Calculations on NiGa (B2) at Ga richness 0.8 with VASP (PBEsol) yield a {100} area fraction of 7.32 %, a fraction of the surface made up of the dominant crystal faces of 76.4 %, a work-function spread across facets of 154 meV and an average surface stress τ_avg of 3.51 N/m.
Calculations on ordered fcc (L1_2) Al3Sc at a degree of Sc richness of 0.2 with VASP (PBEsol) yield a {100} area fraction of 31.6 %, a fraction of the surface made up of the dominant crystal faces of 34.5 %, an averaged work function of 4.23 eV and an average surface stress τ_avg of 1.69 N/m.
With PBE surface energies in the Wulff construction, we obtain for AuIn2 (C1) at In richness 0.25 a {100} area fraction of 0.0 % and a fraction of the surface made up of the dominant crystal faces of 42.9 %.
Calculations on ordered fcc (L1_2) Rh3Sc at a degree of Sc richness of 0.2 with VASP (PBEsol) yield a {100} area fraction of 17.3 %, a fraction of the surface made up of the dominant crystal faces of 50.9 %, an averaged work function of 4.08 eV and an average surface stress τ_avg of 1.75 N/m.